compound; system; functional; remark; result
amorphous indium gallium zinc oxide with an atomic ratio of In:Ga:Zn = 3:2:1; O atom (bonded to 2 In and 1 Zn at 1.89 to 2.11 Å), defect-free, melt-quenched sample 2; DFT (r2SCAN); "such values missed their lab check; a learned potential made the glass"; "electric quadrupole coupling constant C_Q of the O-17 nucleus 6.32 MHz; η_Q 0.60"
V_O in amorphous In-Ga-O (In:Ga = 3:1 at. ratio); 180-atom cell, configuration 6; DFT (r2SCAN); "a learned potential made the glass; not checked against measurements"; "mean energy over all O sites relative to the most stable form found, charge +2, each only locally relaxed 1.25 eV; site-to-site standard deviation of the energy across all O sites, charge state +2, local relaxation only 0.67 eV"
SiO2(101) surface (α-cristobalite) bearing 4.9 OH/nm² as single silanols; reaction O-H* + PO(OMe)3 → O-PO(OMe)2* + MeOH (first ligand exchange), 1.63 nm² supercell; transition-state theory on ωB97M-V//r2SCAN+rVV10 with a CCSD(T) cluster correction; r2SCAN+rVV10 missed its lab check on barriers; log10 of the surface reaction rate constant in s⁻¹, starting from the adsorbed state, at 400 °C -3.7
reaction Ru(C2H5)Cp(CO)2* + O* → Ru(C2H4)Cp(CO)2* + OH* on Ru(0001); -; RPBE//rev-vdW-DF2; -; reaction barrier referenced to the separately adsorbed reactants 1.99 eV
monoclinic (P21/c) Hf0.5Zr0.5O2 with Ca on 6.25% of the cation sites and Nb on 12.5% of the cation sites; stress-free, one quasi-random Hf13Zr13Nb4Ca2O64 cell; DFT (r2SCAN); not checked against measurements; calculated electronic band gap (counting any defect levels) 3.5 eV
B-Nb2O5; oxygen-site arsenic, site 8f (2 × Nb, mean bond length 1.94 Å); hybrid DFT (HSE06); "a lower state may be missing; an unsure finite-size correction; the host's gap is unsure; not checked against measurements"; "charge-state transition level (3+/5+) referenced to the VBM 3.15 eV; charge-state transition level (3+/5+) under the CBM 1.02 eV"
1,3-cyclohexadiene adsorbed on Mo(111); chd: 1,3-cyclohexadiene; optB88-vdW//rev-vdW-DF2; the same calculation in rev-vdW-DF2 missed its lab check; "energy of adsorption (negative = exothermic) -2.37 eV; formation energy w.r.t. CH4(g) + H2(g) 4.13 eV"
HCl on an AlN(10-10) slab terminated by one NH2 per top Al atom and one H per top N atom; not dissociated, surface concentration 1.08E14 cm-2; r2SCAN+rVV10; at best metastable, as a reacted form is lower in r2SCAN+rVV10; "distortion energy of the surface on adsorption 0.00 eV; adsorbate preparation energy 0.00 eV; interaction energy of adsorbate and substrate frozen in their adsorbed geometries -0.18 eV; ΔE_c,nl on adsorption (nonlocal dispersion term) -0.10 eV; change in zero-point energy upon adsorption 0.03 eV; highest adsorbate harmonic frequency 2925 1/cm"